r2SCAN meta-GGA predicts that CdNa3OF3 [P4/mmm, tetragonal] has an E_f of -2.51 eV per atom. r²SCAN+rVV10 gives RhAuGe2S6 [Pc, monoclinic] an E_f of -0.40 eV per atom. r2SCAN meta-GGA gives TaInF3 [P2_1/c, monoclinic] an E_f of -2.42 eV per atom. r2SCAN meta-GGA gives RuAgCa3O6 [R-3c, rhombohedral] an E_f of -2.19 eV per atom. r²SCAN+U+rVV10 gives CrSnSeO4 [R-3m] an E_f of -1.47 eV per atom. r²SCAN+rVV10 gives Sc2Au3P4 [P-1] an E_f of -0.71 eV per atom. r2SCAN meta-GGA gives Fe9Al13Ge2 [P2/m] an E_f of -0.18 eV per atom. revTPSS gives IrLaAs [I4_1md, tetragonal] an E_f of -0.98 eV per atom. r²SCAN+rVV10 gives WSe5 [R3m, rhombohedral] an E_f of -0.12 eV per atom. r2SCAN meta-GGA predicts that TaRh3Ge [Pnma] has an E_f of -0.61 eV per atom. r2SCAN meta-GGA gives Ca4AuSb3 [C2/m] an E_f of -1.06 eV per atom. r2SCAN meta-GGA gives ZrSi3 [Pmma, orthorhombic] (spin-paired calculation) an E_f of -0.46 eV per atom. r2SCAN meta-GGA gives B2N2Se [P1, triclinic] an E_f of -1.08 eV per atom. r2SCAN meta-GGA gives HfBa3O5 [Aem2, orthorhombic] an E_f of -3.26 eV per atom. r²SCAN+rVV10 gives AlSbSiO6 [Pnc2] an E_f of -2.53 eV per atom. r²SCAN+U predicts that AlFeCu2O5 [P-1, triclinic] has an E_f of -1.72 eV per atom. r2SCAN meta-GGA predicts that Sr2C3 [Pnnm] has an E_f of -0.17 eV per atom. r²SCAN+rVV10 gives BiY2O5 [P-1, triclinic] an E_f of -2.91 eV per atom. r2SCAN meta-GGA predicts that AlMn3Y2 [R-3m, rhombohedral] has an E_f of -0.23 eV per atom. r2SCAN meta-GGA predicts that MnTaB2 [Pnma, orthorhombic] has an E_f of -0.57 eV per atom. r²SCAN+rVV10 gives PdGa2Se4 [P42/mnm] an E_f of -0.58 eV per atom. r2SCAN meta-GGA gives CuScGe [F-43m, cubic] an E_f of -0.63 eV per atom. r²SCAN+rVV10 predicts that CuOHBr [P4_12_12, tetragonal] has an E_f of -0.74 eV per atom. r2SCAN meta-GGA gives AlFeMnTi [F-43m, cubic] an E_f of -0.31 eV per atom. r²SCAN+rVV10 gives Ti2VTeSe4 [P3] an E_f of -1.16 eV per atom. r²SCAN+rVV10 gives ZrHPO4F2 [P2, monoclinic] an E_f of -2.88 eV per atom. r2SCAN meta-GGA predicts that GaZrSi2 [Cmmm, orthorhombic] has an E_f of -0.46 eV per atom. r²SCAN+rVV10 predicts that Ag3RhHfO5 [P-1] has an E_f of -1.46 eV per atom. r2SCAN meta-GGA gives Al2Zn2HgNb2Si2 [P2_1/m, monoclinic] an E_f of -0.29 eV per atom. r²SCAN+rVV10 predicts that MgNi2Bi [P3] (no spin) has an E_f of -0.10 eV per atom. r²SCAN+U gives CaMnO(SeO3) [Pnma] an E_f of -1.98 eV per atom. r2SCAN meta-GGA predicts that AlGa3Au2 [Pn-3m, cubic] has an E_f of -0.28 eV per atom.